compound  space group  case  method  remark  result
Zr3AlN  Cmcm  after r2SCAN structural relaxation, unit cell with a < c < b  r²SCAN + spin-orbit coupling  -  ballistic conductance per area (across the (111) plane) 0.654 ×10¹⁵ S/m²
Zr2PdSb3  P-4m2  geometry optimized at the r²SCAN level  DFT-PBEsol  -  ballistic conductance per area (across the (001) plane) 0.184 ×10¹⁵ S/m²; ballistic conductance per area (across the (100) plane) 0.483 ×10¹⁵ S/m²; ballistic conductance per area (across the (110) plane) 0.418 ×10¹⁵ S/m²; ballistic conductance per area (across the (101) plane) 0.449 ×10¹⁵ S/m²; ballistic conductance per area (across the (111) plane) 0.406 ×10¹⁵ S/m²
ZrPtGa  P-62m  r2SCAN structure  DFT (r2SCAN)  -  ballistic conductance per area (across the (0001) plane) 0.528 ×10¹⁵ S/m²; ballistic conductance per area (across the (10-10) plane) 0.0658 ×10¹⁵ S/m²; ballistic conductance per area (across the (11-20) plane) 0.0653 ×10¹⁵ S/m²; ballistic conductance per area (across the (10-11) plane) 0.456 ×10¹⁵ S/m²
Y3SnC  Pm-3m  r2SCAN structure  hybrid DFT (HSE06)  -  ballistic conductance per area (across the (001) plane) 0.362 ×10¹⁵ S/m²; ballistic conductance per area (across the (110) plane) 0.331 ×10¹⁵ S/m²; ballistic conductance per area (across the (111) plane) 0.327 ×10¹⁵ S/m²
Ni3AuSi6  R-3m  r2SCAN structure  hybrid DFT (HSE06)  -  ballistic conductance per area (across the (0001) plane) 0.229 ×10¹⁵ S/m²; ballistic conductance per area (across the (10-10) plane) 0.529 ×10¹⁵ S/m²; ballistic conductance per area (across the (11-20) plane) 0.503 ×10¹⁵ S/m²; ballistic conductance per area (across the (10-11) plane) 0.526 ×10¹⁵ S/m²
Lu3Ir2Ge3  Cmcm  structure optimized with r2SCAN, axes chosen so that c > b > a  r²SCAN + spin-orbit coupling  -  ballistic conductance per area (across the (001) plane) 0.215 ×10¹⁵ S/m²; ballistic conductance per area (across the (100) plane) 0.358 ×10¹⁵ S/m²; ballistic conductance per area (across the (010) plane) 0.236 ×10¹⁵ S/m²; ballistic conductance per area (across the (110) plane) 0.349 ×10¹⁵ S/m²; ballistic conductance per area (across the (101) plane) 0.354 ×10¹⁵ S/m²; ballistic conductance per area (across the (011) plane) 0.227 ×10¹⁵ S/m²
NiAs-type platinum monobismuthide  -  geometry optimized at the r²SCAN level  DFT-PBEsol  -  ballistic conductance per area (across the (0001) plane) 0.695 ×10¹⁵ S/m²; ballistic conductance per area (across the (10-10) plane) 0.805 ×10¹⁵ S/m²; ballistic conductance per area (across the (11-20) plane) 0.820 ×10¹⁵ S/m²; ballistic conductance per area (across the (10-11) plane) 0.765 ×10¹⁵ S/m²
Ti8C5  R-3m  geometry optimized at the r²SCAN level  hybrid DFT (HSE06)  -  ballistic conductance per area (across the (0001) plane) 0.196 ×10¹⁵ S/m²; ballistic conductance per area (across the (10-10) plane) 0.219 ×10¹⁵ S/m²; ballistic conductance per area (across the (11-20) plane) 0.214 ×10¹⁵ S/m²; ballistic conductance per area (across the (10-11) plane) 0.219 ×10¹⁵ S/m²
Sc4Ir7Si6  Im-3m  geometry optimized at the r²SCAN level  r²SCAN + spin-orbit coupling  -  ballistic conductance per area (across the (001) plane) 0.283 ×10¹⁵ S/m²; ballistic conductance per area (across the (110) plane) 0.304 ×10¹⁵ S/m²; ballistic conductance per area (across the (111) plane) 0.309 ×10¹⁵ S/m²
Hf2Ni2Sn  P4/mbm  -  r²SCAN + spin-orbit coupling  not checked against measurements; the lattice has imaginary phonons at 295 K in one or more functionals  ballistic conductance per area (across the (001) plane) 0.698 ×10¹⁵ S/m²; ballistic conductance per area (across the (100) plane) 0.247 ×10¹⁵ S/m²; ballistic conductance per area (across the (110) plane) 0.240 ×10¹⁵ S/m²; ballistic conductance per area (across the (101) plane) 0.644 ×10¹⁵ S/m²; ballistic conductance per area (across the (111) plane) 0.603 ×10¹⁵ S/m²; ballistic conductance per area (mean over all planes) 0.435 ×10¹⁵ S/m²
diiridium phosphide  Fm-3m  geometry optimized at the r²SCAN level  LAK  the lattice has imaginary phonons at 295 K in one or more functionals  ballistic conductance per area (across the (001) plane) 0.794 ×10¹⁵ S/m²; ballistic conductance per area (across the (110) plane) 0.823 ×10¹⁵ S/m²; ballistic conductance per area (across the (111) plane) 0.844 ×10¹⁵ S/m²
HfBe2  P6/mmm  -  TASK  not checked against measurements; the lattice has imaginary phonons at 295 K in one or more functionals  ballistic conductance per area (across the (0001) plane) 0.920 ×10¹⁵ S/m²; ballistic conductance per area (across the (10-10) plane) 0.753 ×10¹⁵ S/m²; ballistic conductance per area (across the (11-20) plane) 0.765 ×10¹⁵ S/m²; ballistic conductance per area (across the (10-11) plane) 0.890 ×10¹⁵ S/m²; ballistic conductance per area (mean over all planes) 0.838 ×10¹⁵ S/m²
yttrium tritelluride  Cmcm  after r2SCAN structural relaxation, unit cell with a < c < b  DFT (r2SCAN)  without dispersion, so weakly bound layers or chains may lie too far apart  ballistic conductance per area (across the (111) plane) 0.404 ×10¹⁵ S/m²
LuZn2  Imma  structure optimized with r2SCAN, axes chosen so that c > b > a  DFT-PBEsol  -  ballistic conductance per area (across the (111) plane) 0.605 ×10¹⁵ S/m²
MnP-type rhodium germanide  -  r²SCAN geometry, b < a < c setting  hybrid DFT (HSE06)  -  ballistic conductance per area (across the (001) plane) 0.440 ×10¹⁵ S/m²; ballistic conductance per area (across the (100) plane) 0.306 ×10¹⁵ S/m²; ballistic conductance per area (across the (010) plane) 0.780 ×10¹⁵ S/m²; ballistic conductance per area (across the (110) plane) 0.692 ×10¹⁵ S/m²; ballistic conductance per area (across the (101) plane) 0.354 ×10¹⁵ S/m²; ballistic conductance per area (across the (011) plane) 0.718 ×10¹⁵ S/m²
La3In4Ge  I4/mcm  geometry optimized at the r²SCAN level  DFT-PBEsol  -  ballistic conductance per area (across the (001) plane) 0.235 ×10¹⁵ S/m²; ballistic conductance per area (across the (100) plane) 0.252 ×10¹⁵ S/m²; ballistic conductance per area (across the (110) plane) 0.250 ×10¹⁵ S/m²; ballistic conductance per area (across the (101) plane) 0.249 ×10¹⁵ S/m²; ballistic conductance per area (across the (111) plane) 0.246 ×10¹⁵ S/m²